Zr$_3$Al$_4$C$_6$ in R-3m, rhombohedral, neutral vacant C site (Va$_\text{C}$), site 6c at 0 0 0.19, C-rich by r²SCAN => formation energy 0.02 eV
niobium trisulphide in P2$_1$/c, monoclinic, substitutional Br on the S site (Br$_\text{S}$), site 4e at 0.13 0.07 0.92, in the growth that favours it most by r2SCAN+rVV10 with HSE06 band edges => energy of formation for net charge +1 with the electron chemical potential at the VBM 1.21 eV, energy of formation for net charge 0 with the electron chemical potential at the VBM 1.62 eV, energy of formation for net charge -1 with the electron chemical potential at the VBM 2.29 eV